## AgCuAl₂O₄ (No. 187)
DFT (r2SCAN) results
shear modulus: 72 GPa
Young's modulus: 190 GPa

## Sc₃InSe₄ (No. 6)
r2SCAN+rVV10 results
density: 5.07 g/cm³
energy above competing phases: 24 meV/atom
cohesive energy: 4.97 eV/atom
states at Fermi level: 0.29 per eV per atom

## LiZn₃PN₄ (No. 215)
DFT (r2SCAN) results
density: 5.41 g/cm³
energy above competing phases: 227 meV/atom
cohesive energy: 3.44 eV/atom

## CuHgF₈ (No. 2)
DFT (r2SCAN) results
volume: 13.1 Å³/atom

## TbSn₃Bi₅ (No. 156), NSP calculation
r2SCAN+rVV10 results
volume: 34.7 Å³/atom

## Ba₂SrGe₂ (No. 14)
DFT (r2SCAN) results
volume: 35.9 Å³/atom

## CuInXeBr4 (R-3m)
r2SCAN+rVV10 results
theoretical least direct gap: 1.26 eV

## CsNa₂YBi₂ (No. 26)
DFT (r2SCAN) results
volume: 38.6 Å³/atom

## Th₂N₂Se (No. 164)
DFT (r2SCAN) results
density: 9.32 g/cm³
energy above competing phases: -305 meV/atom
cohesive energy: 7.00 eV/atom
expt.: density = 9.43 g/cm³ (Ce2O2S type, X-ray density, X-ray diffraction)

## Li₃Mg₂Ni₂RuO₈ (No. 35)
r2SCAN+U results
twist of the spin spiral: 377 ° per nm
period of the spin spiral: 10 Å
angle from collinear of the spiral's nearest spins that turn: 78 °

## Ba₃MgTe₄ (No. 62)
DFT (r2SCAN) results
energy of formation: -1.80 eV/atom

## YGaTeO6 (P21)
DFT (r2SCAN) results
net moment: 0.00 μB/atom

## Cr₂CoP₃(101) slab (No. 62)
DFT (r2SCAN) results
surface energy: 1.69 J/m2

## Ca2Ga2Te5 (Pbca), no spin
DFT (r2SCAN) results
energy of formation: -1.01 eV/atom

## Rh₂RuO₆ (No. 136)
DFT (r2SCAN) results
shear modulus: 107 GPa
Young's modulus: 283 GPa

## Sr₅Fe₃F₁₉ (No. 9)
r2SCAN+U results
remark: the magnetic order is undecided
net moment: 0.00 μB/atom